According to GGA-PBEsol, the (11-20) surface of FeCo4Ni2 (space group R3m) (4.9 Å film) has a work function of 4.5 eV.
According to GGA-PBEsol, Ti4CuTe8 (space group F-43m) has a volume of 26 Å³ per atom.
At the MACE-MPA-0 (machine-learned potential) level, La3Cu4P4O2 (space group I4/mmm) shows a formation energy of -1.5 eV per atom.
At the SOGGA level, Zr2Ge(10-10) (space group P-62m) (12.8 Å thin film) shows a density of states within about 0.2 eV of the Fermi level of 0.941 states/eV per atom.
According to r²SCAN, YAuCuSi2(100) (space group I-4m2) (8.1 Å thin film) has a work function of 4.1 eV.
According to SG4, wurtzite aluminium nitride has a hole mass (harmonic mean over directions) of 0.673 m_e and a median energy of the optical transitions of 8.529 eV.
According to GGA-PBEsol, the (010) surface of alpha-PbO2 (space group Pbcn) (11.9 Å film) has an ionization energy of 7.3 eV.
At the r²SCAN level, Si substituting for Pd (site 1 of 2) in D022 TaPd3 (space group I4/mmm) (1 in 27) shows a density of states within about 0.4 eV of the Fermi level of 0.381 states/eV per atom.
According to HSE06, ordered Sc0.5Ga0.25Al0.25N (space group P2/m) has a calculated widest gap near the Fermi level of 2.295 eV and a calculated gap between filled and empty levels of 2.295 eV.
According to r²SCAN, Ge substituting for C (site 6 of 6) in Si2C3 (space group Cm) (1 in 30) (remark: doubtful: the cell isn't fully relaxed) has a calculated widest gap near the Fermi level of 1.020 eV and a calculated gap between filled and empty levels of 1.020 eV.
According to GGA-PBEsol, Sn incorporated on the vanadium sublattice in VIr3 (space group Pm-3m) (1 out of 8) has a density of states within about 0.4 eV of the Fermi level of 0.624 states/eV per atom.
According to MVS, a nanosheet of AgS2 (space group Fmmm) (1 ML) has an ionization energy of 5.9 eV.
According to rev-vdW-DF2, NbPtCu4 (space group F-43m) (remark: doubtful: the average over energy may be far from the value at the Fermi level itself, and can even change the other way) has a density of states within about 0.4 eV of the Fermi level of 0.494 states/eV per atom.
At the HSEsol level, Cs2PuO2Cl4 (space group C2/m) shows a largest spin moment on one atom of 1.671 μB.
At the HSE06 level, the (010) surface of HgZnS2 (space group Cm) (3.9 Å film) shows an electron affinity of 3.6 eV.
According to r²SCAN, TaPd2Au (space group Fmmm) has a lattice constant a of 5.601 Å, a lattice constant b of 5.602 Å, a lattice constant c of 8.052 Å, a density of 15.53 g/cm³, a mean distance to the nearest neighbour of 2.801 Å and a mean distance from Pd to its 12 nearest neighbours of 2.816 Å.
At the r²SCAN level, AuAgIn4(101) (space group P4/mmm) (11.3 Å thin film) shows a work function of 4.1 eV.
According to EV93, potassium metaplumbate (K2PbO3) (space group Cmc21) has a calculated widest gap near the Fermi level of 1.835 eV and a calculated gap between filled and empty levels of 1.835 eV.
At the HSE06 level, CaTi2Ir2(100) (space group I4/mmm) (6.3 Å thin film) shows a density of states within about 0.2 eV of the Fermi level of 0.648 states/eV per atom.
According to MS-PBEl, Ba3Ag4Sn2(001) (space group C2/m) (9.3 Å thin film) (remark: doubtful: it includes the strain energy of another functional's geometry) has a surface energy of 0.4 J/m².
At the HSE06 level, a neutral vacant As site in B4P2AsSb (space group R3m) (72-atom cell, μ_i = μ_i(pure element)) (remark: doubtful: it includes the strain energy of another functional's geometry) shows a formation energy of 6.2 eV.
At the r²SCAN level, Ti5Ge(100) (space group Cmmm) (3.9 Å thin film) shows a density of states within about 0.2 eV of the Fermi level of 1.326 states/eV per atom.
At the r²SCAN level, GaAl7Sb4As4 (space group Pmm2) shows a volume of 26 Å³ per atom.
At the r²SCAN level, Bi incorporated on the Re sublattice in a sheet of ZrReSe4 (1 out of 6) shows a work function of 5.5 eV.
At the WC level, Mg2Zn3Se5 (space group I-4m2) shows a hole mass (harmonic mean over directions) of 0.332 m_e.
According to TPSS, CaHf11Al4N4 (space group Cm) has a density of states within about 0.4 eV of the Fermi level of 0.520 states/eV per atom.
According to GGA-PBEsol, In incorporated on the Nb sublattice in cubic Laves phase NbCr2 (1 out of 8) has a substitution energy of 0.5 eV.
At the r2SCAN+rVV10 level, a neutral vacant O site (site 6 of 8) in HfSn3O8 (space group Cm) (36-atom cell, μ_i = μ_i(pure element)) shows a formation energy of 4.5 eV.
At the GGA-PBEsol level, a neutral Ru-on-Al antisite defect in RuPdGaAl (space group Pmmm) (32-atom cell, μ_i = μ_i(pure element)) shows a formation energy of 3.2 eV.
According to r²SCAN, Ba incorporated on the K sublattice in KTlCl2 (space group R3m) (1 out of 7) has a net spin moment of the cell of 1 μB and a largest spin moment on one atom of 0.129 μB.
At the HSE06 level, a neutral Ag vacancy in SrAgSi (space group P63/mmc) (24-atom cell) shows a density of states within about 0.4 eV of the Fermi level of 0.577 states/eV per atom.
At the SevenNet-l3i5 (machine-learned potential) level, VNbCSn (space group P-6m2) shows an elastic constant C44 of 42.03 GPa, a Poisson's ratio (Hill average) of 0.372, a longitudinal speed of sound in a polycrystal of 5.525 km/s, a transverse speed of sound in a polycrystal of 2.491 km/s and an elastic Debye temperature of 341.2 K.